Computed values

When BeCd2Se3 (space group P3m1) is calculated with PET-OMat-S (machine-learned potential), the polycrystalline shear modulus in the Voigt-Reuss-Hill approximation is 17.80 GPa, the Hill Young's modulus EH is 47.76 GPa, the c11 is 68.47 GPa, the c12 is 36.48 GPa, the c13 is 36.46 GPa and the c33 is 103.7 GPa.